Computed values

* interstitial C near the interface of SiO2 on 4H-SiC(11-20), 4.7 Å into the amorphous SiO2 from interface 1, bonded to 2 O + 1 Si at charge +2, bonded to 1 O + 2 Si at charge -2: DFT-HSE06 (remark: one site in one model) integrated spin density in charge state -2 0.00 Bohr magnetons, shortest bond length of the C atom, to O, charge state -2 1.464 Å, IAO charge of the C atom, charge state -2 -0.88 e
* one Co atom on free-standing pristine monolayer 1T-SnS2, where it lands: r2SCAN+rVV10 total magnetic moment 1 Bohr magnetons
* a Ge dangling bond (backed by two Si and one Ge) near the interface of SiO2 on relaxed Si0.5Ge0.5(001), 1.4 Å into the Si0.5Ge0.5 from interface 1: DFT-HSE06 (remark: one site in one model) integrated spin density in charge state 0 1 Bohr magnetons, shortest bond length of the Ge atom, to Si, charge state 0 2.366 Å, IAO charge of the Ge atom, charge state 0 -0.04 e, maximum on-site spin moment from Hirshfeld partitioning, on Ge, charge state 0 0.52 Bohr magnetons
* Sn on Se's site in free-standing monolayer 1T-PtSe2: DFT-HSE06 (remark: such sites, shapes and spins missed their lab check) N_↑ − N_↓ (q = +2) 0.0 Bohr magnetons, nearest-neighbor Sn–Pt distance in charge state +2 2.88 Å, net atomic charge of Sn from Bader analysis, charge state +2 0.89 e, N_↑ − N_↓ (q = +1) 1 Bohr magnetons, nearest-neighbor Sn–Pt distance in charge state +1 2.76 Å, net atomic charge of Sn from Bader analysis, charge state +1 0.84 e
* substitutional Sn on an Zn site with added H near the amorphous Al2O3/amorphous InGaZn4O7 interface, 6.8 Å into the amorphous InGaZn4O7 from interface 1: DFT-HSE06 (remark: one site in one model) integrated spin density in charge state +2 1 Bohr magnetons, maximum on-site spin moment from Hirshfeld partitioning, on Sn, charge state +2 0.35 Bohr magnetons
* a Se vacancy with added N near the interface of amorphous HfO2 on monolayer WSe2, 1.6 Å into the monolayer WSe2 from interface 1: HSE06+D3(BJ) (remark: one site in one model) integrated spin density in charge state 0 1 Bohr magnetons, shortest bond length of the N atom, to W, charge state 0 1.996 Å, IAO charge of the N atom, charge state 0 -0.69 e, maximum on-site spin moment from Hirshfeld partitioning, on N, charge state 0 0.23 Bohr magnetons
* substitutional Sn on an Ga site with added H near the amorphous Al2O3/amorphous InGa3Zn2O8 interface, 6.3 Å into the amorphous InGa3Zn2O8 from interface 1: DFT-HSE06 (remark: one site in one model) integrated spin density in charge state 0 0.00 Bohr magnetons
* N on O's site with added H near the interface of amorphous HfO2 on amorphous InGaZn4O7, 6.7 Å into the amorphous InGaZn4O7 from interface 1: DFT-HSE06 (remark: one site in one model; the passivant doesn't stay bonded at the defect; its depth differs with its charge) integrated spin density in charge state +3 1 Bohr magnetons, maximum on-site spin moment from Hirshfeld partitioning, on N, charge state +3 0.62 Bohr magnetons
* nitrogen vacancy near the interface of (1-100)-oriented GaN with SiO2, 1.8 Å into the GaN from interface 2, at a site bonded to 4 Ga: DFT-HSE06 (remark: one site in one model) integrated spin density in charge state +3 0.00 Bohr magnetons, smallest Ga-Ga interatomic distance across the vacant site (charge state +3) 3.54 Å
* near-interfacial V_O in an amorphous SiO2/InGaZnO4 bilayer, both layers amorphous, 0.1 Å into the amorphous SiO2 from interface 2, at a site bonded to 2 In + 1 Si: DFT-HSE06 (remark: one site in one model) integrated spin density in charge state 0 0.00 Bohr magnetons, minimum Si-In distance across the vacancy (q = 0) 2.78 Å
* W-substitutional Ti in freestanding ML 2H-WSe2: DFT-HSE06 (remark: the spin is unsure; such sites, shapes and spins missed their lab check) N_↑ − N_↓ (q = +1) 3 Bohr magnetons, N_↑ − N_↓ (q = 0) 2 Bohr magnetons
* free-standing Janus MoSSe ML (2H) containing N at one Se site: DFT-HSE06 (remark: such sites, shapes and spins missed their lab check) N_↑ − N_↓ (q = +1) 0.0 Bohr magnetons, nearest-neighbor N–Mo distance in charge state +1 1.96 Å, net atomic charge of N from Bader analysis, charge state +1 -1.14 e, N_↑ − N_↓ (q = 0) 1 Bohr magnetons, nearest-neighbor N–Mo distance in charge state 0 1.98 Å, net atomic charge of N from Bader analysis, charge state 0 -1.14 e